Computed values

At the OrbMol (a learned potential, on PBE0 structures) level, the oxidative addition of the H₃Si–SiH₃ bond to AlF shows an insertion barrier height of 155.92 kJ mol⁻¹, a reaction energy E_rxn of -40.48 kJ mol⁻¹ and an E_T − E_S of the attacking species of 70.23 kJ mol⁻¹.
At the PET-MAD (a learned potential) level, B hopping along NH(for O)-Si⁴⁺-O at a thick rough Si(001)/SiO2 interface, model C (around 34: Si-O-Si 150° and 149°) shows a reaction energy of the hop of -1.25 eV and a migration energy barrier of 1.57 eV.
At the PET-MAD (a learned potential) level, O* on the Ti(0001)-supported Ag monolayer with +3% applied strain shows an adsorption energy of oxygen at a coverage of 1/4 ML of -2.37 eV, an incremental adsorption energy of O from 1/4 to 1/2 ML coverage of -8.00 eV, an O adsorption energy (θ = 1/2 → 1 ML) of 5.21 eV and an O–surface stretching frequency at 1/4 ML of 495 cm-1.
At the PET-MAD (a learned potential) level, the Mo Σ7(123) GB with interstitial S at site 1 shows a per-defect segregation energy of -2.56 eV, a γ_GB of -0.467 J/m^2 and an excess volume V_ex of 0.701 Å.
At the HSE06 (Psi4) level, the oxidative addition of the H₃Si–NH₂ bond to CF(OH) shows a dissociation energy of the complex back to reactants of -57.10 kJ mol⁻¹, an insertion barrier height of 38.33 kJ mol⁻¹ and a reaction energy E_rxn of -136.21 kJ mol⁻¹.
According to LDA (SIESTA, unrelaxed, basis: double-ζ polarised), a Σ5(310) grain boundary in Cu with C in hole 2 and its roomy atom taken out has a specific resistance AR of 1.019 fΩ m².
According to a tunnelling model on r2SCAN (VASP, relaxed, k points: 4), P for Si in plane 5 (site 1, with 4 Si as neighbours) at a contact of amorphous Ti0.33Si0.67 on Si, sample 1 has a log base 10 of the area-specific contact resistance in Ω cm² of -9.54.
At the r2SCAN level, a Σ5(210) GB in Cu with Si substituted at the compressed site (2× supercell) shows a per-defect segregation energy of -0.0250 eV, a γ_GB of 0.994 J/m^2, an excess volume V_ex of 0.784 Å and a specific resistance AR of 0.3419 fΩ m².
At the r2SCAN (VASP, relaxed) level, Se for Si in the film (site 1, with 2 Ti and 3 Si as neighbours) at a contact of amorphous Ti0.33Si0.67 on Si, sample 2 shows a ΔE_seg (bulk reference) of -1.96 eV, a change in electron barrier height (ΔΦ_B,n) of 0.0271 eV and a change in volume relative to the undoped structure of -3.07 Å^3.
According to r2SCAN (VASP, four layers), oxygen on a monolayer of Pt on Ir on Pt(111) at -3% strain has an adsorption energy of oxygen at a coverage of 1/4 ML of -0.84 eV, an incremental adsorption energy of O from 1/4 to 1/2 ML coverage of -0.2 eV, a work-function change Δφ at 1/4 monolayer of 0.34 eV and an O–surface stretching frequency at 1/4 ML of 504 cm-1.
At the PET-MAD (a learned potential) level, a Σ13(510) grain boundary in Cu (second structure) with substitutional S at the tight site shows a per-defect segregation energy of -1.33 eV, a γ_GB of 0.383 J/m^2 and an excess volume V_ex of 0.700 Å.
At the r2SCAN level, the Mo Σ13(320) grain boundary shows a γ_GB of 1.96 J/m^2, an excess volume V_ex of 0.224 Å and a specific resistance AR of 0.6607 fΩ m².
At the r2SCAN (our DFT code, on a learned potential's structure, mesh ang: 32) level, a Σ11(113) grain boundary in Cu with O in hole 1 shows a per-defect segregation energy of -0.594 eV and a γ_GB of -0.538 J/m^2.
At the PET-MAD (a learned potential) level, Tl hopping along O-Si⁴⁺-O at a Si(001)/SiO2 interface, model A (around 30: Si-O-Si 161° and 154°) at +2.6% strain shows a reaction energy of the hop of 6.74 eV and a migration energy barrier of 6.74 eV.
According to HSE06, the carbon diffusion step along a linkage running from substitutional Ge at the Si(0) position through Si(II) to O at the interface between Si(001) and SiO₂ (model A, entry no. 50, r(Si–Si) = 2.35 Å, θ(Si–O–Si) = 148°) has a reaction energy of the hop of 1.67 eV and a migration energy barrier of 2.25 eV.
According to HSE06 with spin–orbit coupling, Sn for Si in plane 2 (site 3, with 2 Ti and 3 Si as neighbours) at a contact of amorphous Ti0.50Si0.50 on Si, sample 23 has a ΔE_seg (bulk reference) of -0.187 eV and a change in electron barrier height (ΔΦ_B,n) of -0.0923 eV.